| crystal | symmetry | functional | calculated band gap E_g [eV] |
|---|---|---|---|
| Pd2CrSe4 | P4122 | DFT (r2SCAN) | 0.00 |
| MgMn₆Nb₄O₁₈ | P3 | hybrid DFT (HSE06) | 1.33 |